With r2SCAN+D3(BJ), we obtain for a neutral B interstitial in Al3B5N5P3 (space group Cm) (32-atom cell) (remark: doubtful) a total magnetic moment per cell of 0.949 Bohr magnetons.
Calculations on a Ge-for-Nb substitution in fergusonite NbLaO<sub>4</sub> (space group C2/c, monoclinic) (substituted fraction x = 1/4) with SOGGA11 yield a total magnetic moment per cell of 1 Bohr magnetons and a largest local magnetic moment (spin contribution) of 0.137 Bohr magnetons.